Simulation summary

Crystal	Space group	System	Functional	Remark	Result	measured
Pb2 S2 Se1 Sn2 Te1	Pmmm, orthorhombic	-	PBEsol	doubtful: the cell and its end members may not have kept one structure	energy of mixing from Pb2Sn2Se3Te and Pb2Sn2S3Te in the Pmmm structure 11.35 meV/atom	-
As1 Nb1 O6 Sn1	P312, trigonal	-	MACE-MPA-0 (machine-learned potential)	without LO-TO splitting	top optical phonon 682 cm⁻¹	-
Mo1 S5 Se3 V3	P3m1, trigonal	constrained to the W₃MoS₅Se₃ lattice	PBEsol+SOC	-	density of states within about 0.4 eV of the Fermi level 0.407 states/eV per atom; largest spin moment on one atom 0.744 μB; largest orbital moment on one atom, in size 0.010 μB	-
Al1 C1 V2	R3̄m, rhombohedral	-	PET-OMat-S (machine-learned potential)	without LO-TO splitting	top optical phonon 695 cm⁻¹	-
In1 La2 N4 Sc1	P4/mmm, tetragonal	constrained to the Y₂ScInN₄ lattice	r2SCAN	-	mean distance to the nearest neighbour 2.373 Å; mean distance from the La site to its 6 nearest neighbours 2.380 Å	-
B3 BeS	-	-1% isotropic strain within the (110) plane	WC	-	calculated band gap 2.8 eV	unstrained BeS (F-43m): band gap = 5.5 eV
Cd3 S3 Sn1 Te1	R3m, rhombohedral	-	evGW0@r²SCAN	-	calculated band gap 2.1 eV	-
Al2 C4 Mo3 Ta3	P3̄m1, trigonal	-	HSE06	-	energy of formation -0.4 eV per atom	-
Ag2 Br3 Cl2 Cs3	I4/mmm, tetragonal	-	rMS-RPBEl	-	mean electron mass 0.45 electron masses	-
Pt3Ag2Cu	P-3m1	-	LDA	-	density of states within about 0.2 eV of the Fermi level 0.404 states/eV per atom	-
SnGe3SeTe3	Pm	-	r²SCAN+rVV10+SOC	-	energy of formation -0.1 eV per atom	-
Cu2 S3 Se1 Si1 Sr1	P1, triclinic	(001) in-plane biaxial strain of +1.6%, no out-of-plane cell relaxation	r2SCAN	-	energy relative to the unstrained cell 4.911 meV/atom; mean in-plane stress, positive in tension 2.244 GPa	-